## gas-phase DEA channel (GaH3)2 + e⁻ → GaH3⁻ + GaH3
PBE0-D3(BJ)//ωB97X-D3(BJ) results
remark: not checked against measurements
0 K thermochemical threshold energy: 0.75 eV

## gas-phase dissociative electron attachment e⁻ + Hf(SiH3)(OMe)3 → Hf(OMe)3⁻ + SiH3
PBE0-D3(BJ)//ωB97X-D3(BJ) results
remark: not checked against measurements
0 K thermochemical threshold energy: 2.56 eV

## gas-phase dissociative ionization e⁻ + MoOCl(OiPr) → MoCl(OiPr)⁺ + O + 2 e⁻
PBE0-D3(BJ)//ωB97X-D3(BJ) results
remark: not checked against measurements
0 K thermochemical threshold energy: 13.72 eV

## gas-phase negative ion formation via e⁻ + LaO(OH) → La(OH) + O⁻
CCSD(T)//ωB97X-D3(BJ) results
remark: not checked against measurements
0 K thermochemical threshold energy: 5.74 eV

## I-loss channel forming GaI2⁻ in DEA to gaseous GaI3
ωB97M-V//ωB97X-D3(BJ) results
remark: not checked against measurements
0 K thermochemical threshold energy: -0.54 eV

## gas-phase dissociative ionization e⁻ + GeH2(thf) → GeH(thf)⁺ + H + 2 e⁻, thf: tetrahydrofuran
r²SCAN-D4//ωB97X-D3(BJ) results
remark: not checked against measurements
0 K thermochemical threshold energy: 8.87 eV

## gas-phase dissociative electron attachment e⁻ + Nb(OEt)3 → Nb(OEt)2 + OEt⁻
ωB97M-V//ωB97X-D3(BJ) results
remark: not checked against measurements
0 K thermochemical threshold energy: 2.65 eV

## the gas-phase ion-pair formation e⁻ + Mn(EtCp)2 → Mn(EtCp)⁺ + EtCp⁻ + e⁻
B2GP-PLYP-D3(BJ)//ωB97X-D3(BJ) results
remark: not checked against measurements; a ground state's spin is unsure
0 K thermochemical threshold energy: 7.73 eV

## dissociative electron capture by gaseous ScI2(OH) to form the ScI2⁻ anion and neutral OH
CCSD(T)//ωB97X-D3(BJ) results
remark: not checked against measurements
0 K thermochemical threshold energy: 3.96 eV

## NH3⁺ + GeH2 + 2e⁻ fragmentation channel of gas-phase GeH2(NH3) under electron impact
B2GP-PLYP-D3(BJ)//ωB97X-D3(BJ) results
remark: not checked against measurements
0 K thermochemical threshold energy: 10.96 eV

## the gas-phase dissociative electron attachment e⁻ + NbF2Cl → NbFCl⁻ + F
B2GP-PLYP-D3(BJ)//ωB97X-D3(BJ) results
remark: not checked against measurements; a ground state's spin is unsure
0 K thermochemical threshold energy: 4.73 eV

## gas-phase electron-impact dissociative ionization ReOF + e⁻ → O⁺ + ReF + 2e⁻
PBE0-D3(BJ)//ωB97X-D3(BJ) results
remark: not checked against measurements; a ground state's spin is unsure
0 K thermochemical threshold energy: 20.45 eV